OSiMe3- and OH-terminated amorphous SiO2 (2.1 and 2.1 per nm², respectively), O atom (in C3H6O2; bonded to C, and to Si of the surface) of reacted EtCOOH (turned into C4H9O2 (with CH3 from the slab, on Si)), coverage 0.69 per nm² / r²SCAN ΔSCF on r²SCAN+rVV10 geometries (remark: its lab check passed, but had no case like this; one small patch, and a learned potential made the glass; the surface is metastable, as it has a lower form; other products may be lower) / O 1s BE (vs. E_vac of the adsorbate-free surface, one-point calibration to experiment) 536.56 eV / binding energy offset of the oxygen 1s photoemission peak from the substrate's own peak -1.03 eV / O 1s BE shift from the substrate line (initial-state part only) -0.99 eV / final-state component of the O 1s CLS (referenced to the substrate line) -0.04 eV